Calculated properties

Y2Zn15Al2 (R-3m, #166) by DFT (r2SCAN) -> volume 15.6 Å³ per atom